Calculated properties

We ran r2SCAN meta-GGA on amorphous Ti$_{38}$B$_{25}$N$_{37}$ with one added P atom (initially placed in the largest voids and relaxed, averaged over sites) (remark: this method missed its lab check; a learned potential made the glass; some hops don't start from their lowest state; single hops understate the barrier to diffusion) and found that its activation energy of the lowest-barrier elementary jump is 1.42 eV and its transition-state solution energy for the easiest hop, relative to bulk phosphorus is 2.05 eV.
We ran r²SCAN+rVV10 on a C atom (bonded to 3 H and Al, and to Ta of the surface) of intact adsorbed AlMe2(OiPr) on uncovered, distorted (100) face of TaN in its cubic phase (surface concentration Γ = 0.65 nm⁻²) (remark: the thin slab distorts; the surface is metastable, as it has a lower form) and found that its C–H bond length is 1.10 angstrom, its C–Al bond length is 2.02 angstrom, its length of the C-Ta bond to the substrate is 2.59 angstrom and its height relative to the topmost heavy atom of the surface before adsorption is 2.0 angstrom.
When the surface reaction CH$_3$CH(CH$_3$)OH_ads → CH$_3$C(CH$_3$)OH_ads + H_ads on Ru(0001) with 2.9 × 10¹⁴ cm⁻² of preadsorbed PF$_3$ (A = 1.02 nm²) is calculated with rev-vdW-DF2 (remark: this method missed its lab check on clean surfaces' barriers), the reaction barrier measured from the adsorbed reactant is 0.82 eV and the change in transition-state energy from the clean surface, with both energies relative to the gas is -0.16 eV.
We ran r²SCAN on r²SCAN+rVV10 geometries on the reaction Al-O + H2 → Al-H + H-O of one molecule with one Al-O bond in a-HfAl$_2$O$_5$ (for one 1.66 Å Al–O bond chosen for its low-energy transition state, attacked Al coordinated by 4 O, leaving O by 2 Al, Al–O–Al angle 139°) (remark: not checked against measurements; a learned potential made the glass; other bonds change too; the search is unsure in glasses with a metal) and found that its energy of the pre-reaction complex relative to the gas-phase molecule and the bare glass is 0.65 eV.
When an O vacancy near the interface of orthorhombic HfO$_2$(100) on amorphous SiO$_2$ (0.4 Å into orthorhombic HfO$_2$ from interface 2, site bonded to 2 Hf) is calculated with r2SCAN meta-GGA (remark: one site in one model; the same calculation in HSE06 missed its lab check), the spacing of the (q/q−1) and (q+1/q) charge transition levels, U_eff = ε(q/q−1) − ε(q+1/q), at q = +1 is -0.01 eV, the spacing of the (q/q−1) and (q+1/q) charge transition levels, U_eff = ε(q/q−1) − ε(q+1/q), at q = 0 is 0.71 eV and the spacing of the (q/q−1) and (q+1/q) charge transition levels, U_eff = ε(q/q−1) − ε(q+1/q), at q = -1 is -0.19 eV.
We ran r²SCAN+rVV10 on the reaction O-H* + ZrCl4 → O-ZrCl3* + HCl (first ligand exchange) on hydroxylated anatase TiO$_2$(001) surface with a terminal OH density of 4.7 nm⁻² (surface supercell of 1.28 nm²) (remark: not checked against measurements) and found that its precursor-state adsorption energy before reaction (negative = bound) is -1.44 eV, its reaction energy ΔE, separated reactants → separated products is -0.63 eV and its reaction energy at the most stable site found, from separated reactants to separated products is -0.74 eV.
When La diffusing by the vacancy mechanism in ScAl (#221) (starting from La_Al + V_Al, lowest-energy pair with La moved to the Sc site) is calculated with r2SCAN meta-GGA (remark: this method missed its lab check; the whole cell distorts, so it may depend on the cell's size; may not be converged with the cell's size; an upper bound), the activation energy of diffusion at a fixed vacancy concentration is 1.99 eV.
We ran RPBE ΔSCF on r²SCAN+rVV10 geometries on a W atom (in Cl4W; bonded to 4 Cl, and to 2 Si and 2 Ti of the surface) of reacted WCl5 (split into Cl4W (on Si and Ti) and Cl (on Ti)) on TiSi$_2$(001) (Strukturbericht C54, clean surface) (surface concentration Γ = 0.64 nm⁻²) (remark: not checked against measurements; the thin slab distorts; the surface is metastable, as it has a lower form; other products may be lower; about the mean of a spin-split line; less sure for a transition metal in a compound) and found that its XPS chemical shift of W 4f7/2 vs. W bonded to 6 F in WF$_6$(g) (adsorbate-free surface work function added) is -9.88 eV.
When the aqueous cleavage of the Si-N bond of SiF3-N(CH3)2 (a cluster model of SiCN) by HF2⁻ (3 further explicit waters, etchant at 1 mol/L, associative path) is calculated with PBE0-D3(BJ)/SMD//B3LYP-D4 (remark: this method missed its lab check), the ΔG of the reactant complex vs. separated reactants (25 °C) is 33.1 kJ mol⁻¹, the free energy of TS1 (Si–F formation with H transfer) relative to the isolated reactants at 25 °C is 43.0 kJ mol⁻¹, the Gibbs energy change from the separated reactants to the first intermediate (adduct) at 25 °C is -1.5 kJ mol⁻¹, the Gibbs free energy of TS2 (2 H transfers) relative to the separated reactants at 25 °C is 3.8 kJ mol⁻¹, the free energy of intermediate 2 (an adduct) with respect to the isolated reactants at 25 °C is -50.9 kJ mol⁻¹ and the Gibbs free energy of TS3 (Si-F bond formation) relative to the separated reactants at 25 °C is -31.3 kJ mol⁻¹.
When a N–H defect pair ($\mathrm{N_{O}}$–$\mathrm{H_{i}}$) in theta-alumina (charge -1, spin 1/2, on the O site with 3 Al at a mean 1.83 Å, about Cs symmetry, nucleus: N with 1 H at 1.09 Å and 3 Al at 1.80 to 1.91 Å, part of the defect, 1.09 Å from the atom with the most spin) is calculated with DD-PBE0 on HSE06 geometries (remark: this charge is never the stable one), the isotropic part of the nitrogen-14 hyperfine tensor is 51.7 MHz, the nitrogen-14 anisotropic hyperfine parameter (A∥ − a)/2 is 6.74 MHz, the e²Qq/h (¹⁴N) is 1.65 MHz and the spin density integrated over the atom's Voronoi cell is 0.129 electrons.
We ran rev-vdW-DF2 on an antiparallel bilayer of CdI2-type ZnI2 in AbC AcB stacking (sites lettered from the bottom, anions in capitals) (remark: not checked against measurements) and found that its calculated VBM–CBM gap is 1.8 eV.
When a surface O atom (bonded to H, and to Zn of the adsorbate; 0.7 Å below the adsorbate-free surface's top heavy atom) beside reacted ZnEt2 (split into C2H6OZn (with OH from the slab, on O) and C2H5 (on Ge)) on Ge(100)-(2×1) with every dimer capped by one OH and one H, the OH groups aligned on one side of the row (surface concentration Γ = 0.78 nm⁻²) is calculated with r²SCAN+rVV10 (remark: other products may be lower), the O–H bond length is 0.96 angstrom and the O–Zn(ads) bond length is 1.84 angstrom.
When the band of the O-H stretch of weakly hydrogen-bonded OH bonded to Hf and Si (one mode per cell) at the reacting site after the step In-O-H* + HfCl4 → In-O-HfCl3* + HCl (earlier: InMe3 binds at O-H and loses Me as CH4, then H2O replaces the grafted group's Me with OH, releasing CH4 (twice)) on low-cristobalite SiO$_2$(101) (single-silanol coverage: 4.9 nm⁻²) (simulation cell of 1.6 nm²) is calculated with DFT (PBEsol) (remark: not checked against measurements; another conformer than in r2SCAN+rVV10; the product may have lower forms), the IR intensity per cell with the field normal to the surface is 0.5 km/mol.
We ran DD-r²SCAN on a Sc–Ti defect pair (ScMg–TiMg) in magnesium oxide (most stable geometry for each charge state) (remark: the supercell may bias an open shell's anisotropy; not checked against measurements) and found that its biaxial strain coefficient of the defect formation energy ((001) plane, tensile positive), lowest value over all orientations, charge state +1, Fermi energy at the valence-band edge is -130 meV/%, its maximum dE_f/dε over defect orientations for biaxial tensile strain in the (001) plane, q = +1, E$_F$ at the VBM is -129 meV/%, its strain derivative of the defect formation energy for uniaxial stress along [110] (tensile strain positive), charge state +1, E$_F$ at the VBM, minimum over defect orientations is -74 meV/% and its max. dE_f/dε over orientations (uniaxial stress ∥ [110], tensile ε > 0, q = +1, E$_F$ = E$_{VBM}$) is -47 meV/%.
When the aqueous conversion of [Au(C2H6NO)(H2O)2]²⁺ (square planar, singlet, ligand bound by 1 alcohol O and 1 amine N) to [Au(C2H7NO)(OH)(H2O)2]²⁺ (square planar, singlet, ligand bound by 1 amine N, protonated at alcohol O) (balanced by liquid water; ligand, in any protonation state: ethanolamine) is calculated with ωB97M-V/SMD//B3LYP-D4 with 12 explicit outer waters and a learned potential's vibrations (remark: not checked against measurements; unsure by about 10 kJ/mol), the standard Gibbs energy change at 25 °C is 12.0 kJ mol⁻¹.
We ran LAK on r²SCAN geometries on a Zn atom (bonded to 4 O at 1.90 to 2.15 Å) in amorphous indium zinc oxide with an atomic In:Zn ratio of 1:2 (non-defective cell, melt-quench realization 5) (remark: such values missed their lab check; a learned potential made the glass) and found that its ⁶⁷Zn quadrupole coupling constant (C_Q) is 30.2 MHz.
When an isolated H adatom on Al(110) is calculated with r²SCAN+rVV10, the d$_{TS}$(ad–Al), shortest, lowest-barrier hop is 1.72 angstrom, the adatom height at the transition state of the easiest hop, relative to the clean surface's outermost atom is 1.33 angstrom, the q$_{Bader}$(TS), lowest-barrier hop is -0.85 e and the adatom spin moment magnitude (Hirshfeld) at the lowest-barrier hopping saddle point is 0.00 Bohr magnetons.
When the gas-phase dissociative electron attachment e⁻ + Co(NH2)(cod) → Co(cod) + NH2⁻ (cod: 1,5-cyclooctadiene) is calculated with r²SCAN-D4//ωB97X-D3(BJ) (remark: not checked against measurements), the thermodynamic threshold energy at 0 K is 2.52 eV.
When N replacing O, plus added H, near the interface of an amorphous Al$_2$O$_3$ layer on amorphous InGaZnO$_4$ (0.2 Å from interface 1 on the amorphous InGaZnO$_4$ side) is calculated with HSE06 hybrid DFT (remark: one site in one model; the passivant doesn't stay bonded at the defect; not checked against measurements), the E$_{bind}$ of H (isolated-atom reference, positive = stable against loss of the atom), same charge +1 with and without the atom is 3.55 eV.
When the bond-breaking step AlH(CH$_3$)* → AlH* + CH$_3$* on η2-CuAl(001) (b < c < a) terminated in Al/Cu is calculated with RPBE//rev-vdW-DF2 (remark: this method puts whole depositions too far uphill), the reaction energy with each species adsorbed separately is 0.15 eV.
When one N2 molecule in amorphous InGaZnO4 (at one cell's bottleneck, centred 0.66 Å from the nearest atom of the undisturbed glass, closest contact N to Zn 2.24 Å) is calculated with r²SCAN+rVV10 (remark: a learned potential made the glass; bonds of the glass change; one of the path's saddles is unconfirmed, so the barrier may be too low; a lower path may be missing), the hop length d over the migration barrier is 0.8 angstrom, the largest net host-atom displacement for the hop across the barrier is 2.4 angstrom, the hopping barrier for that one jump from its shallower minimum, using coarser settings is 0.66 eV and the single-hop migration barrier from the deeper site (coarser settings) is 1.27 eV.
We ran PBEsol ΔSCF on r²SCAN+rVV10 geometries on an O atom (in C5H3F6O2; bonded to H and C; donating an H bond to O) of reacted hexafluoroacetylacetone (enol) (turned into C5H3F6O2 (with H from the slab, on Si)) on H/Si(110) (1 ML, one H on each top Si) (surface concentration Γ = 0.80 nm⁻²) (remark: its lab check passed, but had no case like this; other products may be lower) and found that its binding energy E$_b$ of the oxygen 1s level with respect to the vacuum level of the surface without adsorbates (calibrated to one measured line) is 538.36 eV.
When an H atom (neighbours Zn at 1.64 Å (which has 3 O), Zn at 1.79 Å (4 O); nearest O at 2.77 and 2.79 Å) at interstitial H (charge -1; as H on metal; nearest metals Zn at 1.6 Å, Zn at 1.8 Å, Zn at 3.0 Å, Zn at 3.6 Å and Ga at 3.7 Å) in amorphous In-Ga-Zn-O (In:Ga:Zn = 3:1:2) is calculated with r2SCAN meta-GGA (remark: such values missed their lab check, which had only other elements; a learned potential made the glass; usually not the lowest form at this charge; includes a lasting rearrangement of the glass), the electric quadrupole coupling constant C_Q of the ²H nucleus is 0.061 MHz and the asymmetry η$_Q$ of the quadrupole coupling tensor is 0.29.
We ran DFT (PBEsol) on C-site I (IC) in 3C-silicon carbide (#216) (charge state +1) (remark: from a small supercell, whose images affect the defect strongly) and found that its on-site IFC of I (isotropic) is 17.6 eV/Å².
When the elementary step CH$_2$CHCH* + O* → CHCHCH* + OH* on Ir(100) is calculated with rev-vdW-DF2, the breaking C-H bond distance at the TS is 1.34 angstrom, the forming H-O bond distance at the TS is 1.34 angstrom, the ν$_{imag}$ of the transition state (magnitude, slab frozen) is 1363 cm⁻¹, the Bader charge on the adsorbate in the transition state (net) is -0.85 e and the change in forward activation energy on including zero-point energy is -0.11 eV.
When an O atom (bonded to 2 In and 2 Zn; 3.35 Å from the defect) at an O vacancy (charge 0; the missing O was bonded to 2 In and 2 Zn; nearest metals In at 1.6 Å, Zn at 1.9 Å, In at 2.2 Å, Zn at 2.7 Å and In at 3.8 Å) in amorphous indium zinc oxide with an atomic In:Zn ratio of 5:1 is calculated with HSE06 on r²SCAN geometries (remark: such values missed their lab check; a learned potential made the glass; it may ionize in a larger cell), the ¹⁷O QCC (C_Q) is 2.17 MHz.
We ran r2SCAN meta-GGA on a Zn atom (bonded to 4 O; 3.04 Å from the defect) at interstitial H (charge -1; as H on metal; nearest metals In at 2.0 Å, In at 2.0 Å, Zn at 2.6 Å, Zn at 3.0 Å and Ga at 3.2 Å) in amorphous In-Ga-Zn-O (In:Ga:Zn = 5:1:3) (remark: not checked against measurements; a learned potential made the glass; usually not the lowest form at this charge; without the cell's charged background, about 0.2 eV higher per unit of positive charge; with the core hole its sign may differ) and found that its ΔE$_B$(Zn 1s, initial state) with respect to the pristine-film Zn average is 0.22 eV and its Zn 1s BE shift (initial state only, same atom, defective minus pristine) is 0.07 eV.
When the reaction SiH$_3$CH$_3$* → SiH$_2$CH$_3$* + H* on Ru/Si-terminated CsCl-type RuSi(110) with 8.2 CH$_3$ per nm² preadsorbed (A = 0.97 nm²) is calculated with harmonic transition-state theory on RPBE//rev-vdW-DF2 (remark: the surface itself rearranges; the layer rearranges into a higher form than its reference, and a lower one may exist), the log10 of the reverse rate constant in s⁻¹ at 300 °C, per site at unit coverages is 10.0 and the log₁₀ of the reaction probability per gas-surface collision at 300 °C, without blocking by the layer is -15.7.
We ran HSE06-D3(BJ)//r²SCAN+rVV10 on the reaction O-H* + InMe2(dmp) → O-InMe(dmp)* + CH4 (first ligand exchange; dmp = 3-dimethylaminopropyl) on hydroxylated rutile-phase SnO$_2$(110) bearing 4.7 terminal and 4.7 bridging OH groups per nm² (surface supercell of 1.29 nm²) (remark: not checked against measurements; sensitive to the slab's thickness) and found that its precursor-state adsorption energy before reaction (negative = bound) is -0.76 eV.
When a Ga atom (bonded to 6 O; 3.64 Å from the defect) at interstitial H (charge -1; as a hydroxyl; nearest metals In at 2.4 Å, Ga at 2.6 Å, In at 2.8 Å, Ga at 3.1 Å and Ga at 3.3 Å) in amorphous In-Ga oxide (In:Ga = 1:1) is calculated with LAK on r²SCAN geometries (remark: such values missed their lab check; a learned potential made the glass; metals trap two of the electrons, and in HSE06 such forms are almost never as stable as charge +1), the nuclear quadrupole coupling constant C_Q of ⁷¹Ga is -23.3 MHz.
We ran r²SCAN+rVV10 on a freestanding (001)-oriented ZrO$_2$ thin film 6 cation layers thick, cut from the ferroelectric orthorhombic Pca2_1 phase (polar axis along c, 1×2 supercell (53 Å²) with 2 OH⁻ adsorbed on the positive surface and 2 H⁺ on the negative surface, 1 Be substituting for Zr and 1 oxygen vacancy, dopants in the outermost cation layer of the negative polar surface) (remark: not checked against measurements) and found that its average bond-vector change from doping in cation layer 1, counting from the positively polarized face is 0.00 angstrom, its average bond-vector change from doping in cation layer 2, counting from the positively polarized face is 0.01 angstrom, its average bond-vector change from doping in cation layer 3, counting from the positively polarized face is 0.02 angstrom, its average bond-vector change from doping in cation layer 4, counting from the positively polarized face is 0.07 angstrom, its average bond-vector change from doping in cation layer 5, counting from the positively polarized face is 0.31 angstrom and its average bond-vector change from doping in cation layer 6, counting from the positively polarized face is 0.73 angstrom.
We ran ωB97M-V/SMD//B3LYP-D4 with 12 explicit outer waters on the aqueous equilibrium [Ce(H2O)9]⁴⁺ + C2H4O7P2⁴⁻ ⇌ [Ce(C2H5O7P2)(OH)(H2O)4] + 4 H2O (ligand, in any protonation state: 1-hydroxyethane-1,1-diphosphonate) (remark: this method missed its lab check; the method's mean absolute error on like measurements is 2.5 log units) and found that its log₁₀ K$_{bind}$ (25 °C) is 29.3 and its standard free energy of reaction (ΔG°_r, 25 °C) is -167.2 kJ mol⁻¹.